r2SCAN gives H on O's site in α-Al2O3 in R-3c (charge -1, H relaxed off the site, like an interstitial beside a vacancy) a distance from H to Al (the nearest Al among the neighbors of H and of its starting site) of 1.61 Å, a stretching force constant between H and Al (the nearest Al among the neighbors of H and of its starting site) of 7.8 eV/Å², a distance from H to Al (the 2nd nearest Al among the neighbors of H and of its starting site) of 1.73 Å, a stretching force constant between H and Al (the 2nd nearest Al among the neighbors of H and of its starting site) of 1.7 eV/Å², a distance from H to O (the 2 nearest O among the neighbors of H and of its starting site) of 2.07 Å and a stretching force constant between H and O (the 2 nearest O among the neighbors of H and of its starting site) of 5.0 eV/Å².